Simulation summary

SevenNet-l3i5 (machine-learned potential) run on BeZnSe2 (space group No. 122) finished: ΔHf = -0.8 eV per atom
PET-OMAD-S (machine-learned potential) run on Na4CaSb2 (space group No. 166) finished: ΔHf = -0.6 eV per atom
optPBE-vdW run on KH4WNS4 (space group I-4) finished: ΔHf = -0.6 eV per atom
r²SCAN+SOC run on Ga3InNAs3 (space group Pmm2) finished: ΔHf = -0.2 eV per atom
r²SCAN+rVV10 run on Mn2FeB2 (space group Cmmm) finished: ΔHf = -0.4 eV per atom
optB88-vdW run on Zn3InGaS6 (space group No. 160) (remark: doubtful: it includes the strain energy of another functional's geometry) finished: ΔHf = -0.8 eV per atom
AM05 run on Sn7Se2Te5 (space group No. 12) (remark: doubtful: it includes the strain energy of another functional's geometry) finished: ΔHf = -0.3 eV per atom
MS0 run on Be4IrTl (space group No. 216) finished: ΔHf = 0.0 eV per atom